Computed values

PBE0-D3(BJ)//ωB97X-D3(BJ) predicts that the removal of OH from gaseous SnCl2(OH)2 to leave SnCl2(OH) (remark: not checked against measurements) has an energy required to break the bond at T = 0 K of 3.49 eV.
binary-encounter-Bethe (BEB) theory on Hartree-Fock orbitals with an ωB97M-V threshold predicts that gaseous Ir(allyl)2 (name: bis(allyl)iridium) (remark: not checked against measurements; its ionization threshold is unsure; Hartree-Fock's electronic state may differ from DFT's) has a total electron-impact ionization cross section at 8 eV of 0.0744 Å², a total electron-impact ionization cross section at 10 eV of 0.582 Å², a total electron-impact ionization cross section at 12 eV of 1.68 Å², a total electron-impact ionization cross section at 15 eV of 3.95 Å², a total electron-impact ionization cross section at 20 eV of 8.35 Å² and a total electron-impact ionization cross section at 30 eV of 14.7 Å².
ωB97M-V//ωB97X-D3(BJ) predicts that the gas-phase dissociation BiPh → Bi + Ph (remark: not checked against measurements) has an energy required to break the bond at T = 0 K of 2.32 eV.
r2SCAN predicts that a Ga atom (bonded to 5 O; 2.67 Å from the defect) at interstitial H (charge -1; as a hydroxyl; nearest metals Ga at 2.5 Å, Ga at 2.6 Å, Ga at 2.6 Å, Ga at 2.7 Å and Ga at 3.0 Å) in non-crystalline Ga2O3 (remark: not checked against measurements; a learned potential made the glass; metals trap two of the electrons, and in HSE06 such forms are almost never as stable as charge +1; without the cell's charged background, about 0.2 eV higher per unit of positive charge; with the core hole its sign may differ) has a ΔEB(Ga 1s, initial state) with respect to the pristine-film Ga average of -0.51 eV and a Ga 1s binding energy shift in the initial-state approximation, relative to the same atom without the defect of -0.59 eV.
transition-state theory on ωB97M(2)//PBE0-D3(BJ) gives the gas-phase reaction SiMe3(NHMe) → SiHMe3 + HN=CH2 (remark: not checked against measurements) a log10 of the high-pressure-limit unimolecular rate constant k∞ in s⁻¹ at 200 °C of -25.8, a log10 of the high-pressure-limit unimolecular rate constant k∞ in s⁻¹ at 300 °C of -19.1 and a log10 of the high-pressure-limit unimolecular rate constant k∞ in s⁻¹ at 400 °C of -14.4.
HSEsol predicts that Ti on Hf's site in monoclinic HfO2 in P21/c (in its lowest form at each charge) (remark: the supercell may bias an open shell's anisotropy; not checked against measurements) has a biaxial strain coefficient of the formation energy ((001) plane, tensile strain positive) in charge state +1, Fermi energy at the valence-band maximum of 105 meV/% and a rate of change of formation energy with axial tensile strain, stress applied along [100] only, charge +1, electron chemical potential at the valence band maximum of 52 meV/%.
r2SCAN predicts that a free-standing [111] NW (diameter 0.75 nm) of Nb in Im-3m (7 atoms/cell) (remark: magnetic here, unlike the bulk, perhaps spuriously) has an average change in bond distances from the unrelaxed bulk cut to the optimized geometry of -3.7 % and a maximum wire width measured from nucleus to nucleus of 5.1 Å.
RPBE + defect scattering theory gives off-center Cl on the Au site in AlAu in P2_1/m (the 2e Au site whose nearest neighbor is Al at 2.59 Å, cell with β = 92°) (remark: not checked against measurements) an average residual resistivity per at.% over crystal directions, dilute limit of 21.5 μΩ cm per at.%.